ZrHf2SSe5 [P3m1] / r2SCAN+rVV10 / D_calc 6.485 g/cm^3 / average nearest-neighbour interatomic distance 2.648 Å / a-axis length 3.745 Å / c-axis lattice parameter 18.45 Å / mean Hf-site bond distance (CN = 6) 2.667 Å
zinc-blende ZnSe [F-43m], +1.5% uniaxial strain along [001] / r²SCAN / D_calc 5.252 g/cm^3 / average nearest-neighbour interatomic distance 2.457 Å / shortest Zn nearest-neighbour distance 2.457 Å / maximum distance from Zn to its first-shell neighbors 2.457 Å / strain averaged over the two transverse directions -0.544 %; vs experimental value: unstrained ZnSe (F-43m): density = 5.27 g/cm³ (Irtran 4)